Cu(111) (clean surface), (1,3-cyclohexadiene)(methylcyclopentadienyl)iridium adsorbed, 0.88 nm² cell by optB88-vdW//r²SCAN+rVV10 (remark: not checked against measurements) → molecular adsorption energy (negative if bound) -0.82 eV
Si(100)-(2×1), with one H on each dimer atom, carrying the product of Mo(MeCp)(CO)2(NO) → Mo(MeCp)(CO)(NO)* + CO, H2 adsorbed, 1.18 nm² cell by HSE06-D3(BJ)//r²SCAN+rVV10 (remark: not checked against measurements) → molecular adsorption energy (negative if bound) -0.08 eV
Ru(0001) (clean surface), H2 adsorbed on a full inhibitor layer of 1-hexyne (bound by BuCCH → C6H9* + ½ H2; 6.3 per nm²), 1.57 nm² cell by RPBE//r²SCAN+rVV10 (remark: r2SCAN+rVV10 missed its lab check on layers' densities and losses) → molecular adsorption energy (negative if bound) 0.04 eV
amorphous HfO2 with 6.7 OH per 100 Å² of surface, HfCl4 adsorbed on a full inhibitor layer of CF3COOH (bound by CF3COOH + OH* → C2O2F3* + H2O; 4.2 per nm²), 1.19 nm² cell by HSE06-D3(BJ)//r²SCAN+rVV10 (remark: not checked against measurements; one patch of a glass that a learned potential made) → molecular adsorption energy (negative if bound) -0.52 eV
amorphous TiO2 with 4.1 OH per nm², TiCl4 adsorbed on a full inhibitor layer of (dimethylamino)trimethylsilane (bound by SiMe3(NMe2) + H* → SiC3H9* + C2H7N; 3.4 per nm²), 1.46 nm² cell by HSE06-D3(BJ)//r²SCAN+rVV10 (remark: not checked against measurements; one patch of a glass that a learned potential made) → molecular adsorption energy (negative if bound) -1.31 eV
clean (100)-oriented TiN surface, tricarbonyl(trimethylenemethane)ruthenium adsorbed on a full inhibitor layer of CF3C2H4SH (bound by CF3C2H4SH → C3H4SF3* + ½ H2; 5.6 per nm²), 1.78 nm² cell by rev-vdW-DF2//r²SCAN+rVV10 (remark: not checked against measurements) → molecular adsorption energy (negative if bound) -0.22 eV
amorphous Si3N4 with 4.3 NH2 and 4.3 NH per nm², carrying the product of Ru(PhEt)(Et-chd) → Ru(PhEt)* + Et-chd, H2 adsorbed, 1.16 nm² cell by optB88-vdW//r²SCAN+rVV10 (remark: not checked against measurements; includes a rearrangement of the surface; one patch of a glass that a learned potential made; the precursor's own reaction is doubtful; the reference surface relaxed to a lower form; the slab has a lower form) → molecular adsorption energy (negative if bound) 0.00 eV
Mo(110) (clean surface), WCl5 adsorbed, 1.12 nm² cell by RPBE//r²SCAN+rVV10 (remark: not checked against measurements) → molecular adsorption energy (negative if bound) -3.54 eV
amorphous SiO2 with 4.1 OH per 100 Å² of surface, MoO2Cl2 adsorbed on a full inhibitor layer of octylphosphonic acid (bound by OctPO3H2 + OH* → PC8H18O3* + H2O; 4.1 per nm²), 1.45 nm² cell by optB88-vdW//r²SCAN+rVV10 (remark: not checked against measurements; one patch of a glass that a learned potential made; the slab has a lower form) → molecular adsorption energy (negative if bound) -0.63 eV
AlN(0001), with NH2 on three in four of the top Al atoms and NH3 on the rest, carrying the product of N-H* + MoO2(acac)2 → N-MoO(OH)(acac)2*, H2 adsorbed, 1.00 nm² cell by HSE06-D3(BJ)//r²SCAN+rVV10 (remark: not checked against measurements; the polar slab has an unscreened field; the precursor's own reaction is doubtful; the reference surface relaxed to a lower form) → molecular adsorption energy (negative if bound) -0.14 eV
amorphous InGaZnO4 with 6.9 OH per 100 Å² of surface, tricarbonyl(trimethylenemethane)ruthenium adsorbed on a full inhibitor layer of aniline (bound by aniline + OH* → C6H6N* + H2O; 4.3 per nm²), less one molecule per cell,, 1.16 nm² cell by rev-vdW-DF2//r²SCAN+rVV10 (remark: not checked against measurements; one patch of a glass that a learned potential made; the slab has a lower form) → molecular adsorption energy (negative if bound) -0.57 eV
bare cubic TaN(100), distorted, HfCl4 adsorbed, 1.54 nm² cell by r²SCAN+rVV10 (remark: not checked against measurements; the ideal slab's distortion is peculiar to this cell) → molecular adsorption energy (negative if bound) -4.22 eV
clean, unfunctionalized surface of amorphous Al2O3, HfCl4 adsorbed on a full inhibitor layer of aniline (bound by aniline → C6H6N* + H*; 2.7 per nm²), 1.11 nm² cell by optB88-vdW//r²SCAN+rVV10 (remark: not checked against measurements; one patch of a glass that a learned potential made) → molecular adsorption energy (negative if bound) -1.36 eV
(0001) surface of wurtzite CoO bearing 5.7 bridging OH groups per square nanometre, representing cobalt native oxide, HfCl4 adsorbed on a full inhibitor layer of butylphosphonic acid (bound by BuPO3H2 → PC4H10O3* + H*; 2.8 per nm²), 1.40 nm² cell by optB88-vdW//r²SCAN+rVV10 (remark: not checked against measurements; it binds more strongly between the inhibitors; this method nearly closes the oxide's gap) → molecular adsorption energy (negative if bound) -1.64 eV
amorphous MoO3 with an OH density of 4.1 nm⁻², as a model of native Mo oxide, bis(ethylcyclopentadienyl)ruthenium adsorbed on a full inhibitor layer of 3-hexyne (bound by hexyne + H* → C6H11*; 2.7 per nm²), less one molecule per cell,, 1.46 nm² cell by r²SCAN+rVV10 (remark: not checked against measurements; one patch of a glass that a learned potential made) → molecular adsorption energy (negative if bound) -0.80 eV
hydroxylated monoclinic ZrO2(-111), with 4.5 bridging OH per nm², carrying the product of Mo(C6H6)2 → Mo(C6H6)* + C6H6, H2 adsorbed, 1.33 nm² cell by HSE06-D3(BJ)//r²SCAN+rVV10 (remark: not checked against measurements; the precursor's own reaction is doubtful) → molecular adsorption energy (negative if bound) -0.14 eV
Cu2O(100) with 5.6 bridging OH per nm² (a model of copper's native oxide), carrying the product of O-H* + CoCp2 → O-Co(C5H5)* + CpH, H2 adsorbed, 1.43 nm² cell by HSE06-D3(BJ)//r²SCAN+rVV10 (remark: not checked against measurements; a bond of the adsorbed molecule is much longer than in the gas; the precursor's own reaction is doubtful) → molecular adsorption energy (negative if bound) 0.40 eV
bare W(110), trichloro(cyclopentadienyl)hafnium adsorbed on a full inhibitor layer of aniline (bound by aniline → C6H6N* + ½ H2; 2.7 per nm²), less one molecule per cell,, 1.48 nm² cell by optB88-vdW//r²SCAN+rVV10 (remark: not checked against measurements) → molecular adsorption energy (negative if bound) -1.52 eV
Si0.5Ge0.5(100) terminated with OH on the Si atom and H on the Ge atom of every dimer, on alternate sides of the row, HfCl4 adsorbed, 1.22 nm² cell by rev-vdW-DF2//r²SCAN+rVV10 (remark: not checked against measurements; one random arrangement of the alloy) → molecular adsorption energy (negative if bound) -1.05 eV
Ge(100)-(2×1), with one H on each dimer atom, MoOCl4 adsorbed, 1.28 nm² cell by rev-vdW-DF2//r²SCAN+rVV10 (remark: not checked against measurements; an electron probably moves on adsorption) → molecular adsorption energy (negative if bound) -0.92 eV